Simulation summary

TiPdIn, (10-10)-cut slab, about 8 Å thick, with magnesium in place of the outermost indium by HSE06 -> work function Φ 3.99 eV
Cs2RbAsF6(110) surface [Fm-3m, no. 225], 13.3 Å thick film by HSE06 -> electron affinity (EA) 1.00 eV
Sr2CoO2Cl2 [I4/mmm], Cu substituting for Co, 1 in 5 by BEEF-vdW -> mean density of states in a window of roughly ±0.4 eV centred on E_F 0.281 states/eV per atom, spin polarisation near the Fermi level -66.04 %, total magnetization of the cell 9.427 Bohr magnetons, largest local magnetic moment (spin contribution) 2.174 Bohr magnetons
ScAgCuAl [F-43m, no. 216], Pb_Al defect, substitution level 1/8 by LDA -> mean density of states in a window of roughly ±0.4 eV centred on E_F 0.375 states/eV per atom
Cd3Hg2Zn3S8 [P3m1], neutral S vacancy (site 3 of 8), 48-atom cell, from the pure elements by WC (remark: doubtful: it includes the strain energy of another functional's geometry) -> formation enthalpy 1.26 eV
Au3Sb2(11-20) surface [R-3m, no. 166], 5.9 Å thick film by r2SCAN -> work function Φ 4.49 eV
BaMnPtO6 [P312], (11-20) surface, 5.1 Å film by r2SCAN+rVV10 -> largest local magnetic moment (spin contribution) 1.585 Bohr magnetons
Cs2CaH4 [I4/mmm, no. 139], neutral V_H defect (1-fold site), 35-atom host supercell by r2SCAN -> total magnetization of the cell 1 Bohr magnetons, largest local magnetic moment (spin contribution) 0.034 Bohr magnetons
Pt3B [P222_1, no. 17], neutral H_i defect, 32-atom host supercell by HSE12s -> mean density of states in a window of roughly ±0.4 eV centred on E_F 0.321 states/eV per atom
K2CdP2O7 [C2/c], S substituting for O (site 3 of 4), 1 in 14 by HSE06 (remark: doubtful: it includes the strain energy of another functional's geometry) -> energy of substitution 3.41 eV
WCo2Al [P4/mmm], (110) surface, 3.8 Å film by r2SCAN+rVV10 -> work function Φ 4.69 eV
L12 Ni3Fe [Pm-3m], Pt substituting for Fe, 1 in 8 by rMS-RPBEl -> mean density of states in a window of roughly ±0.4 eV centred on E_F 0.766 states/eV per atom, spin polarisation near the Fermi level -58.91 %, total magnetization of the cell 38.32 Bohr magnetons, largest local magnetic moment (spin contribution) 3.097 Bohr magnetons
CrMnAl2, (110)-cut slab, about 10 Å thick, with gallium in place of the outermost aluminum by r2SCAN (remark: doubtful) -> mean density of states in a window of roughly ±0.2 eV centred on E_F 0.467 states/eV per atom, spin polarisation near the Fermi level 27.10 %, largest local magnetic moment (spin contribution) 2.803 Bohr magnetons
RhAu4(101) surface [I4/m, no. 87], 10.2 Å thick film by optPBE-vdW (remark: doubtful: it includes the strain energy of another functional's geometry) -> E_surf 1.27 J/m^2
K2Pd2CoS4(110) surface [Fmmm, no. 69], 5.3 Å thick film by r2SCAN -> electron affinity (EA) 2.96 eV
Ta2W2O11 [R-3m], sheet, 1 layer by rVV10 -> electron affinity (EA) 6.01 eV